Computed values

Calculations on gaseous B2Cl4 (name: diboron tetrachloride) with PBE0-D3(BJ)//ωB97X-D3(BJ) yield a VIE of 10.39 eV and an adiabatic ionization energy of 9.72 eV.

With r2SCAN-D4//ωB97X-D3(BJ), we obtain for gaseous OsO2F2 (name: difluorodioxoosmium) (remark: not checked against measurements) a VIE of 10.43 eV, an adiabatic ionization energy of 10.10 eV, a vertical EA of 1.95 eV, an electron affinity (adiabatic) of 2.95 eV and an anion vertical electron detachment energy (VEDE) of 3.72 eV.

Calculations on gaseous Hf(OEt)4 (name: tetraethoxohafnium) with ωB97M-V//ωB97X-D3(BJ) (remark: not checked against measurements) yield a VIE of 9.46 eV and an adiabatic ionization energy of 8.82 eV.

With PBE0-D3(BJ)//ωB97X-D3(BJ), we obtain for gaseous AlEt3 (name: triethylaluminium) a VIE of 8.68 eV and an adiabatic ionization energy of 8.02 eV.

With PBE0-D3(BJ)//ωB97X-D3(BJ), we obtain for gaseous Mo(EtCp) (name: (ethylcyclopentadienyl)molybdenum) a VIE of 5.94 eV.

Calculations on gaseous ZrF4(PMe3) (name: tetrafluoro(trimethylphosphine)zirconium) with r2SCAN-D4//ωB97X-D3(BJ) (remark: not checked against measurements) yield a VIE of 9.41 eV and an adiabatic ionization energy of 8.16 eV.

With PBE0-D3(BJ)//ωB97X-D3(BJ), we obtain for gaseous Rh(C2H4)2 (name: bis(ethylene)rhodium) (remark: not checked against measurements) a VIE of 7.01 eV, a vertical EA of 0.87 eV, an electron affinity (adiabatic) of 0.99 eV and an anion vertical electron detachment energy (VEDE) of 1.13 eV.

Calculations on gaseous ScFCl2 (name: dichlorofluoroscandium) with r2SCAN-D4//ωB97X-D3(BJ) (remark: not checked against measurements) yield a VIE of 11.19 eV, an adiabatic ionization energy of 10.64 eV, a vertical EA of 1.38 eV, an electron affinity (adiabatic) of 1.57 eV and an anion vertical electron detachment energy (VEDE) of 1.83 eV.

With PBE0-D3(BJ)//ωB97X-D3(BJ), we obtain for gaseous SnF4(CO) (name: carbonyltetrafluorotin) (remark: not checked against measurements) a VIE of 13.79 eV, a vertical EA of 1.04 eV, an AEA (anion consists of loosely bound fragments) of 2.34 eV and a VDE of the anionic complex of weakly interacting fragments of 4.09 eV.

Calculations on gaseous HfMeF3 (name: trifluoro(methyl)hafnium) with PBE0-D3(BJ)//ωB97X-D3(BJ) (remark: not checked against measurements) yield a VIE of 10.90 eV, an adiabatic ionization energy of 9.93 eV, an electron affinity (adiabatic) of 0.11 eV and an anion vertical electron detachment energy (VEDE) of 1.56 eV.

With PBE0-D3(BJ)//ωB97X-D3(BJ), we obtain for gaseous AlFBr2 (name: dibromofluoroaluminium) a VIE of 10.88 eV and an adiabatic ionization energy of 10.59 eV.

With r2SCAN-D4//ωB97X-D3(BJ), we obtain for gaseous IrOF4 (name: tetrafluorooxoiridium) (remark: not checked against measurements) a VIE of 11.33 eV, an adiabatic ionization energy of 11.01 eV, a vertical EA of 3.30 eV, an electron affinity (adiabatic) of 4.15 eV and an anion vertical electron detachment energy (VEDE) of 4.41 eV.

With B2GP-PLYP-D3(BJ)//ωB97X-D3(BJ), we obtain for gaseous Zr(OH)3 (name: trihydroxozirconium) (remark: not checked against measurements) a VIE of 6.52 eV, an adiabatic ionization energy of 6.35 eV, a vertical EA of 0.19 eV, an electron affinity (adiabatic) of 0.28 eV and an anion vertical electron detachment energy (VEDE) of 0.79 eV.

With r2SCAN-D4//ωB97X-D3(BJ), we obtain for gaseous Rh(CO)(NO) (name: carbonyl(nitrosyl)rhodium) (remark: not checked against measurements) a VIE of 8.69 eV, a vertical EA of 0.84 eV and an anion vertical electron detachment energy (VEDE) of 1.58 eV.

Calculations on gaseous InF2I (name: difluoroiodoindium) with r2SCAN-D4//ωB97X-D3(BJ) (remark: not checked against measurements) yield a VIE of 10.58 eV, an adiabatic ionization energy of 10.12 eV and an electron affinity (adiabatic) of 2.51 eV.

Calculations on gaseous ZnH(NEtMe) (name: (ethylmethylamido)hydridozinc) with PBE0-D3(BJ)//ωB97X-D3(BJ) (remark: not checked against measurements) yield a VIE of 7.51 eV and an adiabatic ionization energy of 7.32 eV.

Calculations on gaseous Ru(PMe3) (name: (trimethylphosphine)ruthenium) with ωB97M-V//ωB97X-D3(BJ) (remark: not checked against measurements) yield a VIE of 5.86 eV and an adiabatic ionization energy of 5.64 eV.

Calculations on gaseous Fe(OH) (name: hydroxoiron) with r2SCAN-D4//ωB97X-D3(BJ) (remark: not checked against measurements; a ground state's spin is unsure) yield a VIE of 7.75 eV, an adiabatic ionization energy of 7.64 eV, a vertical EA of 1.12 eV and an electron affinity (adiabatic) of 1.19 eV.

With PBE0-D3(BJ)//ωB97X-D3(BJ), we obtain for gaseous SiCl2(thf) (name: dichloro(tetrahydrofuran)silicon) (remark: not checked against measurements) a VIE of 8.21 eV, an adiabatic ionization energy of 7.26 eV, an AEA (anion consists of loosely bound fragments) of 0.83 eV and a VDE of the anionic complex of weakly interacting fragments of 1.79 eV.

With B2GP-PLYP-D3(BJ)//ωB97X-D3(BJ), we obtain for gaseous GeH2Br (name: bromogermyl radical) (remark: not checked against measurements) a VIE of 8.74 eV, an adiabatic ionization energy of 7.81 eV, a vertical EA of 1.54 eV, an electron affinity (adiabatic) of 2.34 eV and an anion vertical electron detachment energy (VEDE) of 2.95 eV.

Calculations on gaseous As(OH)2 (name: dihydroxoarsenic) with CCSD(T)//ωB97X-D3(BJ) (remark: not checked against measurements) yield a VIE of 7.79 eV, an adiabatic ionization energy of 7.48 eV, a vertical EA of 0.27 eV, an electron affinity (adiabatic) of 0.82 eV and an anion vertical electron detachment energy (VEDE) of 1.05 eV.

Calculations on gaseous ScOF (name: fluorooxoscandium) with PBE0-D3(BJ)//ωB97X-D3(BJ) (remark: not checked against measurements) yield a VIE of 9.92 eV, an adiabatic ionization energy of 9.23 eV, a vertical EA of 1.19 eV, an electron affinity (adiabatic) of 1.26 eV and an anion vertical electron detachment energy (VEDE) of 1.32 eV.

With PBE0-D3(BJ)//ωB97X-D3(BJ), we obtain for gaseous SiCl2(PH3) (name: dichloro(phosphine)silicon) (remark: not checked against measurements) a VIE of 8.45 eV, an adiabatic ionization energy of 7.70 eV, an AEA (anion consists of loosely bound fragments) of 1.04 eV and a VDE of the anionic complex of weakly interacting fragments of 1.70 eV.

With r2SCAN-D4//ωB97X-D3(BJ), we obtain for gaseous BCl2(OPh) (name: dichloro(phenoxy)borane) (remark: not checked against measurements) a VIE of 9.06 eV, an adiabatic ionization energy of 8.62 eV, an electron affinity (adiabatic) of 0.35 eV and an anion vertical electron detachment energy (VEDE) of 1.79 eV.